{"formula": "α-cristobalite SiO2(101) slab bearing 4.9 NH2 per square nanometer of surface", "case": "band of the antisymmetric N-H stretch of hydrogen-bonded NH2 bonded to Si (one mode per cell) at the reacting site after the step N-H* + Hf(NEtMe)4 → N-Hf(NEtMe)3* + HNEtMe, 1.6 nm² supercell", "xc": "DFT-PBEsol", "remark": "not checked against measurements; one of several forms of this termination; the product may have lower forms; rough, from few k-points", "total in-plane IR intensity per cell (both components added) [km/mol]": 840}
{"formula": "clean Si(111)-2×2 with adatoms", "case": "band of the Si-H stretch of SiH bonded to four Si (one mode per cell) at the reacting site after the step PH3(g) → PH2* + H* (at an adatom and the nearest rest atom (bare Si and bare Si)), 1.5 nm² cell", "xc": "DFT-PBEsol", "remark": "not checked against measurements; the product may have lower forms; rough, from few k-points", "total in-plane IR intensity per cell (both components added) [km/mol]": 0.5}